Calculated properties

## amorphous SiO2 bearing 4.1 OH groups per square nanometer, surface O atom (bonded to Si, and to B of the adsorbate; accepting an H bond from O; 0.7 Å below the adsorbate-free surface's top heavy atom) beside reacted BH3 (split into BH2 (on O) and H (on Si)), coverage 0.69 per nm²
r²SCAN ΔSCF on r²SCAN+rVV10 geometries results
remark: its lab check passed, but had no case like this; one small patch, and a learned potential made the glass; the surface is metastable, as it has a lower form; other products may be lower
O 1s core-electron binding energy (CEBE) from the adsorbate-free substrate's vacuum level on a scale anchored to one measured line: 538.89 eV
O 1s chemical shift referenced to the substrate's own O 1s line: 0.68 eV
initial-state term of ΔE_B(O 1s) relative to the substrate line: 0.65 eV
O 1s final-state shift vs. the substrate line: 0.03 eV

## PbZrO3 (space group Pbam), Na on Zr's site
HSE results
remark: this charge state isn't settled
r_min(Na–O), charge state q = -1: 2.27 angstrom
Δr(Na) from the lattice site, q = -1: 0.19 angstrom
r_min(Na–O), charge state q = -3: 2.22 angstrom
Δr(Na) from the lattice site, q = -3: 0.12 angstrom

## Si-terminated C49 TiSi2(010) with a flat, clean surface, cut with its top layer 1.99 Å above the next (Ti) layer, primitive surface cell
r²SCAN results
remark: not checked against measurements
interband reflection fraction for electrons: 0.03

## Si(100)-(2×1) with two H per dimer, one on each dimer atom, reaction Si-H* + RuCpEt(CO)2 → Si-RuEt(CO)2* + CpH (RuCpEt(CO)2 = dicarbonyl(cyclopentadienyl)(ethyl)ruthenium), 1.18 nm² cell, gas at 10 Pa
transition-state theory on HSE06-D3(BJ)//r²SCAN+rVV10 results
remark: r2SCAN+rVV10 missed its lab check on sticking probabilities
log10(r_net / s⁻¹) per site at 150 °C, competing reactions neglected: -15.2
log10(r_net / s⁻¹) per site at 250 °C, competing reactions neglected: -12.4
log10(r_net / s⁻¹) per site at 350 °C, competing reactions neglected: -10.4
log10(r_net / s⁻¹) per site at 450 °C, competing reactions neglected: -9.0

## underdense amorphous InGaZnO4 of density 5.24 g/cm³, O atom (bonded to 2 In and 2 Zn; 2.81 Å from the defect) at an O vacancy (charge +2; the missing O was bonded to 1 In, 1 Ga and 1 Zn; nearest metals Ga at 2.1 Å, In at 2.4 Å, Zn at 2.4 Å, Zn at 2.8 Å and In at 3.2 Å)
LAK on r²SCAN geometries results
remark: such values missed their lab check; a learned potential made the glass
¹⁷O quadrupole coupling constant (C_Q): 2.88 MHz

## reaction Ir(EtCp)(cod)* → Ir(cyclo[CCH2CH2CHCHCH2CH2CH])(EtCp)* + H* on Ir(111) precovered with 3.7 NH per nm², 1.61 nm² cell, cod: 1,5-cyclooctadiene
RPBE//rev-vdW-DF2 results
remark: the search may have missed a lower arrangement of the layer; any barrier to entering the layer is left out
transition-state energy relative to the gas-phase reactant: 1.73 eV

## CO adsorbed on hydroxylated wurtzite ZnO(0001) with 5.6 bridging OH per nm², coverage 0.92 per nm², intact
RPBE-D3//r²SCAN+rVV10 results
remark: not checked against measurements; the slab has an unscreened polarization field; a bond of the surface opens
adsorption energy (negative if bound): -0.72 eV

## breakdown of CH3C(C)CC(CH)CH3 already adsorbed on ruthenium (10-11) into CH3C(C)CH* and CH3CC*
optB88-vdW//rev-vdW-DF2 results
remark: the same calculation in rev-vdW-DF2 missed its lab check
E_a from the adsorbed reactant: 0.89 eV

## Re3Ge7 (space group Cmcm), r2SCAN structure, axes a < b < c
GGA-PBEsol results
v_F (Fermi-surface average): 2.62 ×10⁵ m/s

## cyclic surface species cyclo[C(CH2CH3)CH2CH2CHCH] on the mixed aluminum/cobalt-terminated CoAl(110) face
rev-vdW-DF2 results
remark: this method missed its lab check
formation energy relative to CH4(g) and H2(g): 5.04 eV

## reaction Al(N(CH3)2)(EtCp)* → Al(EtCp)* + N(CH3)2* on Al-terminated RuAl(100)
r²SCAN+rVV10//rev-vdW-DF2 results
remark: the same calculation in rev-vdW-DF2 missed its lab check
E_a from the adsorbed reactant: 1.21 eV

## amorphous In-Zn-O with In:Zn = 1:3, In atom (bonded to 6 O; 3.37 Å from the defect) at interstitial H (charge -1; as H on metal; nearest metals Zn at 1.6 Å, Zn at 1.9 Å, In at 2.9 Å, Zn at 3.0 Å and Zn at 3.0 Å)
r²SCAN results
remark: such values missed their lab check, which had only other elements; a learned potential made the glass; usually not the lowest form at this charge
indium-115 quadrupolar coupling C_Q: 270 MHz
asymmetry η_Q of the quadrupole coupling tensor: 0.21

## the transition state of the gas-phase protolysis BBr3 + N2H4 → BBr2NHNH2 + HBr, singlet path
ωB97X-D3(BJ) results
distance between the H and Br atoms of the bond being made: 1.84 angstrom
H–Br Mayer bond order (forming bond): 0.43

## bare Cu(111) slab, inhibitor layer of hexamethyldisilazane (bound by SiMe3(NHSiMe3) → Si2C6H18N* + ½ H2), 1.48 nm² cell
rev-vdW-DF2//r²SCAN+rVV10 results
remark: r2SCAN+rVV10 missed its lab check on layers' densities and losses; this layer may not form
ΔE per molecule added, θ = 0 → 0.7 nm⁻²: 0.14 eV
ΔE per molecule added, θ = 0.7 → 1.3 nm⁻²: -0.07 eV
ΔE per molecule added, θ = 1.3 → 2 nm⁻²: 0.19 eV

## bare Mo(110), MoCl5 adsorbed on a full inhibitor layer of methanesulfonic acid (bound by MeSO3H → CH3SO3* + ½ H2; 5.9 per nm²), less one molecule per cell,, 1.54 nm² cell
transition-state theory on r²SCAN+rVV10 results
remark: not checked against measurements; each molecule is taken to wait as the bound ion; the adsorbed precursor is ionized, so this holds only at about one per cell; the reference layer relaxed to a lower form; with estimated vibrations
Arrhenius activation energy of molecular desorption at 400 °C: 2.75 eV
log10 of the pre-exponential factor for molecular desorption in s⁻¹ at 400 °C: 16.8
base-10 logarithm of the rate constant for desorption of the intact molecule in s⁻¹ at 250 °C: -9.7
base-10 logarithm of the rate constant for desorption of the intact molecule in s⁻¹ at 400 °C: -3.7
base-10 logarithm of the rate constant for desorption of the intact molecule in s⁻¹ at 550 °C: 0.0

## SiMe3(NEt2) adsorbed on Co(0001), with a full layer of H in fcc hollows, coverage 1.19 per nm², intact
r²SCAN+rVV10 results
total Bader charge summed over the adsorbate atoms, net of nuclear charge: 0.01 e
Δφ upon adsorption: -0.25 eV
absolute value of the Hirshfeld magnetic moment on the adsorbate: 0.00 μB

## orthorhombic Hf0.5Zr0.5O2(100) on amorphous SiO2, Hf atom (bonded to 6 O at 1.99 to 2.30 Å and 1 Hf at 3.52 Å; 2.1 Å from the defect's centre; 4.0 Å into the orthorhombic Hf0.5Zr0.5O2 from the interface) at an O vacancy (charge -2; 5.7 Å into the orthorhombic Hf0.5Zr0.5O2 from the interface) in a stack
HSE06 ΔSCF results
remark: atoms' shifts narrowly missed their lab check; one small model of the interface; the alloy is an ordered stand-in; the frozen core made Hf's shifts 21% too large in test molecules
Hf 4f core-level shift (CLS) referenced to the same atom in the defect-free cell: -1.38 eV

## fluorinated (111)-oriented slab of bixbyite In2O3 with 3.4 × 10¹⁴ fluorine atoms per cm², reaction In(NMe2)3* → In vacancy + In(NMe2)3(g) at a top In atom (originally bonded to 3 O and 3 F), 1.78 nm² cell
r²SCAN+rVV10 results
remark: not checked against measurements; a state may be metastable
ΔE_des of the etch product: 5.03 eV

## wurtzite AlN with Y on 16.7% of the cation sites, with the dopants confined to every second basal plane, stress-free, Al40Y8N48 cell, single domain
DFT-LDA results
remark: not checked against measurements
33 component of the piezoelectric stress tensor e: 1.75 C/m2
31 component of the piezoelectric stress tensor e: -0.64 C/m2
15 component of the piezoelectric stress tensor e: -0.44 C/m2
piezoelectric modulus e31,f of a laterally clamped film: -1.38 C/m2

## F_O in amorphous In-Ga oxide (In:Ga = 3:1), at an O site originally bonded to Ga at 1.97 Å, In at 2.12 Å, In at 2.19 Å, In at 2.32 Å
HSE results
remark: a learned potential made the glass; not checked against measurements; one site in one model
V_O filling energy per ½F2 (charge +2 vacant, +1 occupied, ε_F at the CBM, negative if energy is released): -3.86 eV

## reaction GeH(OH)2-GeH3 + HF2⁻ (Ge-Ge cleavage, aqueous, Ge cluster model), 3 further explicit waters, etchant at 1 mol/L, associative path
r²SCAN-D4/SMD//B3LYP-D4 results
remark: this method missed its lab check
Gibbs free energy of the product complex relative to the separated reactants at 25 °C: -15.0 kJ mol⁻¹

## reaction AsO2(g) + e⁻ → AsO⁺(g) + O⁻(g) + e⁻
CCSD(T)//ωB97X-D3(BJ) results
remark: not checked against measurements
minimum energy thermochemically required for the reaction at 0 K: 10.50 eV

## an isolated pair of neutral Ga and Sb atoms, lowest electronic state found, spin-unrestricted
scalar-relativistic r²SCAN results
N↑ − N↓ at 2.4 Å separation: 2

## gas-phase reaction TaF5(NMe3) → TaF5 + NMe3
CCSD(T)//PBE0-D3(BJ) results
remark: not checked against measurements
ΔH_diss(298 K) of the bond: 147.6 kJ mol⁻¹